Calculated properties

Compound	Case	Method	Remark	Result
the gas-phase ligand exchange Pt(CH3)2(cod) + SiH(CH3)3 → PtH(CH3)(cod) + Si(CH3)4	cod: 1,5-cyclooctadiene	ωB97M-V//ωB97X-D3(BJ)	not checked against measurements	298 K reaction enthalpy -43.4 kJ mol⁻¹; reaction Gibbs free energy (T = 100 °C, p = 1 bar) -42.8 kJ mol⁻¹; reaction Gibbs free energy (T = 200 °C, p = 1 bar) -42.8 kJ mol⁻¹; reaction Gibbs free energy (T = 300 °C, p = 1 bar) -42.8 kJ mol⁻¹; reaction Gibbs free energy (T = 400 °C, p = 1 bar) -42.8 kJ mol⁻¹
the gas-phase silylation WO2Cl2 + SiH2Cl2 → WO2(SiHCl2)Cl + HCl	-	r2SCAN-D4//ωB97X-D3(BJ)	not checked against measurements	298 K reaction enthalpy 128.8 kJ mol⁻¹
the gas-phase abstraction Cu(P(CH3)3)Cp + Cl → Cu(P(CH2)(CH3)2)Cp + HCl	-	r2SCAN-D4//ωB97X-D3(BJ)	the same calculation in ωB97M-V missed its lab check on transition metals' reaction enthalpies	298 K reaction enthalpy -32.4 kJ mol⁻¹
gas-phase ligand-exchange reaction CoCl$_{2}$ + SiH$_{2}$I$_{2}$ → CoClI + SiH$_{2}$ClI	-	ωB97M-V//ωB97X-D3(BJ)	not checked against measurements	298 K reaction enthalpy -28.3 kJ mol⁻¹; reaction Gibbs free energy (T = 100 °C, p = 1 bar) -32.4 kJ mol⁻¹; reaction Gibbs free energy (T = 200 °C, p = 1 bar) -33.5 kJ mol⁻¹; reaction Gibbs free energy (T = 300 °C, p = 1 bar) -34.6 kJ mol⁻¹; reaction Gibbs free energy (T = 400 °C, p = 1 bar) -35.7 kJ mol⁻¹
the gas-phase protolysis RhCl3 + HN(CH3)2 → Rh(N(CH3)2)Cl2 + HCl	-	CCSD(T)//ωB97X-D3(BJ)	the same calculation in ωB97M-V missed its lab check on transition metals' reaction enthalpies; a ground state's spin is unsure	298 K reaction enthalpy -23.7 kJ mol⁻¹
the gas-phase abstraction WOF4 + GeH3 → WOF3 + GeH3F	-	PW6B95-D3(BJ)//ωB97X-D3(BJ)	the same calculation in ωB97M-V missed its lab check on transition metals' reaction enthalpies; strong spin-orbit coupling is left out	298 K reaction enthalpy 4.3 kJ mol⁻¹
gas-phase reaction Mo(N(CH3)2)4 + Si(NH2)4 → Mo(N(CH3)2)3(NH2) + Si(NH2)3(N(CH3)2)	second reactant: a molecular model of an amino group; surface modeled: silicon nitride	ωB97M-V//ωB97X-D3(BJ)	not checked against measurements	298 K reaction enthalpy 21.0 kJ mol⁻¹; reaction Gibbs free energy (T = 100 °C, p = 1 bar) 11.2 kJ mol⁻¹; reaction Gibbs free energy (T = 200 °C, p = 1 bar) 8.5 kJ mol⁻¹; reaction Gibbs free energy (T = 300 °C, p = 1 bar) 5.8 kJ mol⁻¹; reaction Gibbs free energy (T = 400 °C, p = 1 bar) 3.1 kJ mol⁻¹
protonolysis reaction WH$_{2}$Br$_{3}$(g) + H$_{2}$(g) → WH$_{3}$Br$_{2}$(g) + HBr(g)	-	PBE0-D3(BJ)//ωB97X-D3(BJ)	the same calculation in ωB97M-V missed its lab check on transition metals' reaction enthalpies; strong spin-orbit coupling is left out	298 K reaction enthalpy 106.5 kJ mol⁻¹
gas-phase abstraction from Al(C$_{2}$H$_{5}$)$_{3}$ by atomic fluorine to form Al(C$_{2}$H$_{4}$)(C$_{2}$H$_{5}$)$_{2}$ and HF	-	PBE0-D3(BJ)//ωB97X-D3(BJ)	-	298 K reaction enthalpy -204.9 kJ mol⁻¹
gas-phase oxidative addition Rh(C2H4)2(acac) + N2H4 → Rh(C2H4)2(acac)(NH2)2	acac: acetylacetonate	PW6B95-D3(BJ)//ωB97X-D3(BJ)	the same calculation in ωB97M-V missed its lab check on transition metals' reaction enthalpies	298 K reaction enthalpy 25.7 kJ mol⁻¹
gas-phase ligand-exchange reaction SnH$_{2}$(CH$_{3}$)$_{2}$ + AlH$_{3}$ → SnH$_{3}$(CH$_{3}$) + AlH$_{2}$(CH$_{3}$)	-	PW6B95-D3(BJ)//ωB97X-D3(BJ)	not checked against measurements	298 K reaction enthalpy -22.2 kJ mol⁻¹
the gas-phase ligand exchange MoF5 + AlH(CH3)2 → MoHF4 + Al(CH3)2F	-	CCSD(T)//ωB97X-D3(BJ)	not checked against measurements	298 K reaction enthalpy -115.8 kJ mol⁻¹
the gas-phase abstraction CoH(PF3)4 + H → Co(PF3)4 + H2	-	ωB97M-V//ωB97X-D3(BJ)	this method missed its lab check on transition metals' reaction enthalpies	298 K reaction enthalpy -150.4 kJ mol⁻¹; reaction Gibbs free energy (T = 100 °C, p = 1 bar) -164.5 kJ mol⁻¹; reaction Gibbs free energy (T = 200 °C, p = 1 bar) -168.1 kJ mol⁻¹; reaction Gibbs free energy (T = 300 °C, p = 1 bar) -171.5 kJ mol⁻¹; reaction Gibbs free energy (T = 400 °C, p = 1 bar) -174.9 kJ mol⁻¹
the gas-phase ligand exchange GaH(CH3)2 + SiH4 → GaH2(CH3) + SiH3CH3	-	CCSD(T)//ωB97X-D3(BJ)	not checked against measurements	298 K reaction enthalpy -3.0 kJ mol⁻¹
gas-phase oxidative addition Cu(hfac) + SiH2Cl2 → Cu(SiH2Cl)(hfac)Cl	hfac: hexafluoroacetylacetonate	ωB97M-V//ωB97X-D3(BJ)	this method missed its lab check on transition metals' reaction enthalpies; a species has a lower, rearranged form; a species is a high-lying triplet, not what would really form	298 K reaction enthalpy 182.1 kJ mol⁻¹; reaction Gibbs free energy (T = 100 °C, p = 1 bar) 236.7 kJ mol⁻¹; reaction Gibbs free energy (T = 200 °C, p = 1 bar) 253.1 kJ mol⁻¹; reaction Gibbs free energy (T = 300 °C, p = 1 bar) 269.6 kJ mol⁻¹; reaction Gibbs free energy (T = 400 °C, p = 1 bar) 286.1 kJ mol⁻¹
the gas-phase abstraction Ta(CH3O)5 + F → Ta(CH3O)4(HCHO) + HF	-	r2SCAN-D4//ωB97X-D3(BJ)	the same calculation in ωB97M-V missed its lab check on transition metals' reaction enthalpies	298 K reaction enthalpy -185.5 kJ mol⁻¹
gas-phase ligand exchange Ir(Me-amd)(CO)2 + SiH2Cl2 → IrCl(CO)2 + SiH2ClN(C(CH3)(NCH3))(CH3)	Me-amd: N,N'-dimethylacetamidinate	ωB97M-V//ωB97X-D3(BJ)	not checked against measurements	298 K reaction enthalpy 81.9 kJ mol⁻¹; reaction Gibbs free energy (T = 100 °C, p = 1 bar) 76.8 kJ mol⁻¹; reaction Gibbs free energy (T = 200 °C, p = 1 bar) 74.9 kJ mol⁻¹; reaction Gibbs free energy (T = 300 °C, p = 1 bar) 73.0 kJ mol⁻¹; reaction Gibbs free energy (T = 400 °C, p = 1 bar) 71.0 kJ mol⁻¹
bimolecular oxidative-addition reaction between Ni(CO)$_{3}$(g) and H$_{2}$S(g) producing NiH(SH)(CO)$_{3}$(g)	-	PBE0-D3(BJ)//ωB97X-D3(BJ)	the same calculation in ωB97M-V missed its lab check on transition metals' reaction enthalpies; a species has a lower, rearranged form	298 K reaction enthalpy 43.8 kJ mol⁻¹
bimolecular oxidative-addition reaction between Co(CO)$_{3}$(g) and Cl$_{2}$(g) producing CoCl$_{2}$(CO)$_{3}$(g)	-	CCSD(T)//ωB97X-D3(BJ)	the same calculation in ωB97M-V missed its lab check on transition metals' reaction enthalpies; the path may end in a higher isomer of the product	298 K reaction enthalpy -285.3 kJ mol⁻¹
the gas-phase insertion SnCl4 + SiHCl → Sn(SiHCl2)Cl3	-	PBE0-D3(BJ)//ωB97X-D3(BJ)	-	298 K reaction enthalpy -251.0 kJ mol⁻¹
the gas-phase protolysis RhH2Cl + H2 → RhH3 + HCl	-	ωB97M-V//ωB97X-D3(BJ)	this method missed its lab check on transition metals' reaction enthalpies	298 K reaction enthalpy 24.8 kJ mol⁻¹; reaction Gibbs free energy (T = 100 °C, p = 1 bar) 21.2 kJ mol⁻¹; reaction Gibbs free energy (T = 200 °C, p = 1 bar) 20.5 kJ mol⁻¹; reaction Gibbs free energy (T = 300 °C, p = 1 bar) 20.0 kJ mol⁻¹; reaction Gibbs free energy (T = 400 °C, p = 1 bar) 19.7 kJ mol⁻¹
the gas-phase abstraction IrCl(CO)3 + SiCl3 → Ir(CO)3 + SiCl4	-	PBE0-D3(BJ)//ωB97X-D3(BJ)	the same calculation in ωB97M-V missed its lab check on transition metals' reaction enthalpies; strong spin-orbit coupling is left out	298 K reaction enthalpy -66.7 kJ mol⁻¹
gas-phase addition MoO$_{2}$(C5H7O2)2 + CH$_{3}$OH → MoO(CH$_{3}$O)(C5H7O2)2(OH)	acac: acetylacetonate	PBE0-D3(BJ)//ωB97X-D3(BJ) (ωB97X-V for some structures)	not checked against measurements	298 K reaction enthalpy 4.8 kJ mol⁻¹
gas-phase ligand exchange TaH3Cp2 + SiH2Cl2 → TaH2Cp2Cl + SiH3Cl	-	PW6B95-D3(BJ)//ωB97X-D3(BJ)	not checked against measurements	298 K reaction enthalpy 5.0 kJ mol⁻¹
protonolysis reaction Mo(CH$_{3}$O)$_{2}$Cl$_{3}$(g) + CH$_{3}$OH(g) → Mo(CH$_{3}$O)$_{3}$Cl$_{2}$(g) + HCl(g)	-	PW6B95-D3(BJ)//ωB97X-D3(BJ)	the same calculation in ωB97M-V missed its lab check on transition metals' reaction enthalpies	298 K reaction enthalpy 9.2 kJ mol⁻¹
protonolysis reaction TaH$_{3}$Br$_{2}$(g) + H$_{2}$(g) → TaH$_{4}$Br(g) + HBr(g)	-	CCSD(T)//ωB97X-D3(BJ)	the same calculation in ωB97M-V missed its lab check on transition metals' reaction enthalpies	298 K reaction enthalpy 204.7 kJ mol⁻¹
the gas-phase ligand exchange HfH2I2 + BH3 → HfH3I + BH2I	-	CCSD(T)//ωB97X-D3(BJ)	not checked against measurements	298 K reaction enthalpy 133.7 kJ mol⁻¹
gas-phase abstraction from SiCl(CH$_{3}$)$_{3}$ by atomic bromine to form SiCl(CH$_{2}$)(CH$_{3}$)$_{2}$ and HBr	-	PBE0-D3(BJ)//ωB97X-D3(BJ)	-	298 K reaction enthalpy 55.8 kJ mol⁻¹
gas-phase ligand exchange CoCl2 + SiH3N(CH3)2 → Co(N(CH3)2)Cl + SiH3Cl	-	PBE0-D3(BJ)//ωB97X-D3(BJ)	not checked against measurements	298 K reaction enthalpy 32.5 kJ mol⁻¹
gas-phase activation of H$_{2}$S by Ir(acac)(CO) to give the oxidative-addition product IrH(acac)(SH)(CO)	acac: acetylacetonate	PW6B95-D3(BJ)//ωB97X-D3(BJ)	the same calculation in ωB97M-V missed its lab check on transition metals' reaction enthalpies	298 K reaction enthalpy -194.7 kJ mol⁻¹
the gas-phase protolysis SiHCl2OH + H2O → SiHCl(OH)2 + HCl	-	PBE0-D3(BJ)//ωB97X-D3(BJ)	-	298 K reaction enthalpy -9.9 kJ mol⁻¹
the gas-phase protolysis Sn(CH3O)(CH3)3 + CH3OH → Sn(CH3O)2(CH3)2 + CH4	-	PW6B95-D3(BJ)//ωB97X-D3(BJ)	-	298 K reaction enthalpy -57.5 kJ mol⁻¹